Calculated properties

DFT (PBEsol) gives InAl$_{2}$GaO$_{6}$ [R3] (remark: doubtful) a hole conductivity effective mass (directional harmonic mean) of 1.877 m0.
revPBE gives the (0001) facet of Zr$_{3}$N$_{2}$ [R$\bar{3}$c] (d$_{slab}$ = 10.4 Å) (remark: doubtful: it includes the strain energy of another functional's geometry) a surface energy of 2.25 J/m2.
DFT (LDA) gives a freestanding sheet of NiClBr [R3m] (1L) (remark: doubtful) an ionization potential (IP) of 5.79 eV.
PBE+D3(BJ) predicts that a freestanding sheet of WReSe$_{4}$ [Cm] (1L) has a density of states N(E) averaged over approximately E$_{F}$ ± 0.2 eV of 0.382 states/eV per atom.
AM05 predicts that 4H-Ag [P63/mmc] (remark: doubtful) has a density of states N(E) averaged over approximately E$_{F}$ ± 0.4 eV of 0.266 states/eV per atom.
AM05 gives the (010) surface of monoclinic HfO2 [P21/c] (7.8 Å film) (remark: doubtful: it includes the strain energy of another functional's geometry) a surface energy of 2.57 J/m2.
DFT (r2SCAN) gives a Mo atom occupying a W lattice site ($\mathrm{Mo_{W}}$) in TaW [Cmmm] (Mo doping level: 12.5%) a cell parameter a of 3.229 Å, a cell parameter along the b axis of 4.612 Å, a unit-cell parameter c of 4.519 Å, a ⟨d$_{NN}$⟩ (dopant site, 8-fold coordination) of 2.792 Å and a ΔV$_{atom}$/V$_{atom}$ of -0.156 %.
DFT (PBE) predicts that NiPt$_{5}$GeSi$_{5}$ [Pm] has a density of states N(E) averaged over approximately E$_{F}$ ± 0.4 eV of 0.234 states/eV per atom and a mixing energy relative to Ni$_{6}$GeSi$_{5}$ and Pt$_{6}$GeSi$_{5}$ in the Pm structure of 17.87 meV per atom.
DFT (PBEsol) gives a neutral vacancy on the O sublattice ($\mathrm{V_{O}}$) (site 2 of 6) in CaMn$_{2}$Si$_{4}$O$_{12}$ [C2] (38-site supercell, all Δμ = 0 relative to the elemental phases) an E$_{f}$ of 5.64 eV.
DFT (PBEsol) predicts that the (100) surface of Ga2AlPAs2 [I-4m2] (5.9 Å film) has an average nearest-neighbour interatomic distance of 2.399 Å, a slab thickness between the outermost nuclei of 4.505 Å and a separation of the closest pair of atoms of 2.350 Å.
DFT (PBEsol) gives the (11-20) surface of Hf4Al2CN [P-3m1] (4.8 Å film) a surface energy of 2.37 J/m2.
DFT (PBEsol) gives a neutral native Al interstitial ($\mathrm{Al_{i}}$) in cubic AlP (Al-rich case, periodic cell with 32 atoms) (remark: doubtful) an E$_{f}$ of 3.55 eV.
rSCAN gives NbHfZr2O8 [I-42m] (remark: doubtful: it includes the strain energy of another functional's geometry) a mixing energy relative to ZrNbO$_{4}$ and ZrHfO$_{4}$ in the P$\bar{4}$m2 structure of 10.45 meV per atom.
DFT (r2SCAN) gives the (001) facet of cubic CoGe (d$_{slab}$ = 4.6 Å) (remark: doubtful: a missing or small moment may come from starting with too little spin, or none) a surface energy of 1.36 J/m2.
hybrid DFT (HSE06) predicts that Co substituting for Li in KLiTe [P4/nmm] (under +1.5% of biaxial strain in the (001) plane, 25% Co) (remark: doubtful: the run may have ended in a false, metastable or unconverged electronic or spin state) has a computed widest band gap in the vicinity of the Fermi level of 2.033 eV and a computed highest occupied to lowest unoccupied eigenvalue gap of 0.000 eV.
DFT (PBE) gives the (110) surface of PtNiGeSi [P4mm] (4.7 Å film) a density of states N(E) averaged over approximately E$_{F}$ ± 0.2 eV of 0.253 states/eV per atom.
PET-OMat-S (machine-learned potential) predicts that the (010) surface of ScCoSi [Pnma] (4.0 Å film) has a surface energy of 1.75 J/m2.
HSEsol gives a Fe atom occupying a Ge lattice site ($\mathrm{Fe_{Ge}}$) (site 1 of 2) in GeSiO$_{4}$ [Pmmm] (Fe doping level: 25%) a computed widest band gap in the vicinity of the Fermi level of 1.786 eV, a computed highest occupied to lowest unoccupied eigenvalue gap of 1.786 eV, a total magnetic moment per cell of 2 μB and a maximum spin magnetic moment on a single atom of 1.811 μB.
DFT (LDA) predicts that a 2D form of MgSiTe3 [R3m] (1-layer slab) has a density of states N(E) averaged over approximately E$_{F}$ ± 0.2 eV of 0.442 states/eV per atom.
LAK predicts that a sheet of WMoO6 [Pm] (1 layer) (remark: doubtful) has an EA of 7.00 eV.
PET-OMat-S (machine-learned potential) gives the (0001) facet of ilmenite NiTiO$_{3}$ [R$\bar{3}$] (d$_{slab}$ = 13.8 Å) a surface energy of 1.76 J/m2.
DFT (PBEsol) predicts that the (110) facet of zincblende GaP (d$_{slab}$ = 5.8 Å) has an average nearest-neighbour interatomic distance of 2.335 Å, a slab thickness between the outermost nuclei of 4.268 Å and a separation of the closest pair of atoms of 2.319 Å.
DFT (PBEsol) predicts that Hf$_{3}$ZrC$_{2}$Si$_{2}$ [Pm] has a ΔE$_{f}$ of -0.47 eV/atom.
DFT (PBEsol) predicts that InAl3O6 [R3] has a volume per atom of 9.5 A^3/atom.